Simulation summary

1. Zr2I2BrCl in P1: r2SCAN+D3(BJ) bulk modulus B 25 GPa
2. Nb2Rh2AsP in P2_1/m: PBEsol bulk modulus B 238 GPa
3. ZrVS4 in Pc: PBEsol bulk modulus B 86 GPa
4. Zr6RuIn2 in P-62m: PET-MAD-S 1.6 (machine-learned potential) bulk modulus B 95 GPa
5. TaTi2O6 in P42/mnm: SevenNet-l3i5 (machine-learned potential) bulk modulus B 210 GPa
6. Pt4GaSn in P4/mmm: MACE-MPA-0 (machine-learned potential) bulk modulus B 150 GPa
7. Zr2FeIn in P4/mmm: r2SCAN (remark: doubtful: it relaxed to a cell whose proportions differ from the given one's by over 8%) bulk modulus B 107 GPa
8. Sr4CaCdPNBi2 in P4mm: r2SCAN bulk modulus B 42 GPa
9. ZrTi4Fe5 in P4/mmm: PBEsol bulk modulus B 201 GPa
10. Zr4Sn in Imma: PBEsol bulk modulus B 107 GPa
11. Ta5Cu in C2/m: PBEsol bulk modulus B 202 GPa
12. Al2S2Se in C2/m: rVV10 bulk modulus B 32 GPa
13. magnesium orthogermanate in R-3: rigid-ion Morse (force field) bulk modulus B 105 GPa; vs experimental value: Mg2GeO4 (phase not stated): bulk modulus = 179 GPa
14. In2Al2PSbAs2 in Cmm2: MACE-MPA-0 (machine-learned potential) bulk modulus B 61 GPa
15. Hf6Co4Si3Ge3 in Amm2: SevenNet-0 (machine-learned potential) bulk modulus B 165 GPa
16. Mg2PdGa3 in P6_3/mmc: PBEsol bulk modulus B 87 GPa